Formula, Symmetry, Functional, Result
trigonal AlGa4BP6, P3m1, HSE06, theoretical smallest valence-to-conduction band gap at the same k-point 1.503 eV; directionally averaged hole effective mass (harmonic mean) 0.261 m_e
tetragonal NbTl2CsS4, I-42m, HSE06, theoretical VBM–CBM gap 3.44 eV